| formula | symmetry | functional | result |
|---|---|---|---|
| LaNiPtAl | R3m | r²SCAN | formation energy -0.86 eV per atom |
| Ca2Pt4InGe3 | P-4m2 | r²SCAN | bulk modulus 113 GPa |
| Rb2CoPdO4 | Amm2 | r2SCAN+U | electrons per atom (filled shells, O 2p) 5.0; band centre from the valence band top (filled shells, O 2p) -3.02 eV |
| Sc2IrPtGa4 | Amm2 | r²SCAN | resistivity times mean free path along worst axis 17.8 ×10⁻¹⁶ Ω m² |
| RhZnGe | I4/mmm | r²SCAN | states at the Fermi level per eV per atom of its element (Rh 4d) 0.62; states at the Fermi level per eV per atom of its element (Zn 3d) 0.008; states at the Fermi level per eV per atom of its element (Ge 4s) 0.091; states at the Fermi level per eV per atom of its element (Ge 4p) 0.18 |
| Ti5C4N | Immm | r²SCAN | colour CIELAB (L*) 72; colour CIELAB (a*) 1; colour CIELAB (b*) -1; colour CIELAB (C*) 2 |
| Rb4B9Se9 | P-1 | r²SCAN | nearest neighbours (B–B) 1.76 Å; nearest neighbours (B–Se) 1.90 Å; nearest neighbours (Rb–Se) 3.45 Å |
| Y2HfCo | Pnma | r²SCAN | width of hyperbolic range 0.00 eV; mean interband ε2 from 800 to 2500 nm 35 |